Calculated properties

Q: What does r²SCAN+rVV10 give for Cu2Ag2Sn in P21/m?
A: The theoretical band gap is 0.0 eV.

Task: estimate the HSE06, with r²SCAN's spin-orbit correction result for MgTa2N4 in Cmcm, #63.
Answer: theoretical photodiode band gap 1.32 eV

Task: estimate the DEVSIM, from full matrix elements in PBEsol, on HSE06's bands result for 2H-GeSi (carriers: holes, level: full, length: 16, thickness: 5, oxide: 1, gates: 2, supply: 0.7, off: -8) (remark: with a gap too narrow to bar tunnelling).
Answer: on-state current of the p-type transistor 1204 μA/μm

Task: estimate the DFT (r2SCAN) result for TbGaAl in P-6m2, #187.
Answer: enthalpy of formation -0.7 eV/atom

Task: estimate the DFT (r2SCAN) result for the (10-12) surface of Y4Tc6RuRh in P-3m1.
Answer: γ_surf 2.1 J/m²

Task: estimate the r²SCAN, from the optical spectrum result for Y5N3S2 in R-3m.
Answer: Drude plasma frequency 4.08 eV

Task: estimate the r²SCAN+rVV10 result for 1T-vanadium(IV) selenide.
Answer: enthalpy of formation -0.8 eV/atom

Task: estimate the r²SCAN+U result for Be19CrO20 in P-4m2.
Answer: largest atom-resolved magnetic moment 2.73 μB, net magnetization 0.00 T and energy of the lowest non-ferromagnetic order relative to the ferromagnetic state -517 meV per magnetic atom

Q: What does G₀W₀@r²SCAN give for wurtzite AlN in P63mc?
A: The theoretical min. direct gap (G0W0, incl. SOC) is 6.41 eV and the theoretical energy of the minimum direct gap above E_g in G₀W₀ with SO coupling is 0.00 eV.

Task: estimate the DD-r²SCANH result for Al3SiP2ON7 in Pm, #6.
Answer: theoretical band gap 5.1 eV

Task: estimate the DFT (r2SCAN) result for RbNaMgCl4 in P2_1/c, #14.
Answer: net magnetization 0.0 Bohr magnetons per atom

Q: What does DD-r²SCANH with spin-orbit coupling give for KBiCl4 in P-1, #2?
A: The lowest direct band-to-band transition energy minus band gap in DD-r2SCANH is 0.05 eV.

Task: estimate the DFT (r2SCAN) result for TiVON in P4/mmm, #123.
Answer: net magnetization 0.0 Bohr magnetons per atom

Task: estimate the r²SCAN, for one domain at 0 K result for rhombohedral BiAlO3 in R3c, #161.
Answer: absolute c-axis piezoelectric strain coefficient d_33 17.7 pC/N

Q: What does r²SCAN+rVV10 give for GaSi2Se in P3m1, #156?
A: The incompressibility is 46 GPa.

Task: estimate the DFT (r2SCAN) result for OsZnGaGe in P42nm.
Answer: theoretical band gap 0.0 eV

Q: What does a model fitted to full electron-phonon transport (PBEsol, on bands fitted to HSE06's, with spin-orbit coupling) give for tetragonal silver monoiodide (carriers: both)?
A: The optimal orientation-averaged n-type S²σ from a model fitted to full e-ph matrix elements is 4.3 μW/(cm K²) and the peak directionally averaged thermoelectric power factor for holes, predicted by a model fit to full matrix elements is 3.7 μW/(cm K²).

Task: estimate the DFT (r2SCAN) result for ZnPd3O7 in R-3, #148 (temperature: 300).
Answer: phonon thermal conductivity κ_ph in the direction where it is highest, from the Boltzmann equation with r2SCAN at 300 K 53.85 W/m·K, isotopically pure average lattice thermal conductivity at 300 K (r2SCAN, BTE) 40.37 W/m·K, four-phonon scattering fraction for heat-carrying modes at 300 K from the Boltzmann transport equation with r2SCAN 6.0 %, phonon mean-free-path at a normalised accumulated thermal conductivity of 0.5 at 300 K (Peierls–Boltzmann equation, r²SCAN) 259.0 nm, lattice thermal conductivity κ_a at 300 K from r2SCAN BTE calculations 53.85 W/m·K and component of the lattice thermal conductivity tensor along b at 300 K (DFT-r2SCAN, BTE) 53.85 W/m·K

Q: What does DFT (r2SCAN) give for DyCo2B2 in I4/mmm, #139?
A: The crystallographic density D_x is 8.62 g/cm^3, the ΔE vs. competing phases is -44 meV atom⁻¹ and the total density of states (TDOS) at E_F is 0.28 per eV per atom.

Task: estimate the a fit to the RPA's screening (on r²SCAN's bands) result for HgAsP in R3m, #160.
Answer: inverse screening length 1.21 Å⁻¹

Task: estimate the DFT (r2SCAN) result for Co4GaAl3 in Im-3m, #229.
Answer: incompressibility 177 GPa

Q: What does DFT (r2SCAN) give for MgPtGe in F-43m, #216?
A: The mean interband contribution to Im ε between 800 and 2500 nm is 21.6, the average 700–1350 nm optical absorption per particle volume for a small spherical nanoparticle in water is 2.4 μm² per μm³ and the average 400–700 nm optical absorption per particle volume for a small spherical nanoparticle in water is 41.5 μm² per μm³.

Task: estimate the DFT (PBEsol) result for Zn3HfTi2N6 in P3m1, #156.
Answer: net magnetization 0.0 Bohr magnetons per atom

Q: What does hybrid DFT (HSE06) give for PtSiS in Pbca, #61?
A: The enthalpy of formation is -0.8 eV/atom.